Simulation summary

rutile stannic oxide in P4₂/mnm, No. 136, N at the O position next to N at the O position, charge +1, spin 1/2, about C1 symmetry, nucleus: Sn with 5 O at 2.05 to 2.10 Å and 1 N at 2.17 Å, 2.95 Å from the atom with the most spin
functional: PBEsol on HSE06 geometries
remark: this charge is never the stable one; the isotropic part lacks core polarization
¹¹⁹Sn isotropic hyperfine parameter: -466 MHz
¹¹⁹Sn dipolar hyperfine coupling T (A∥ = a_iso + 2T): -21.8 MHz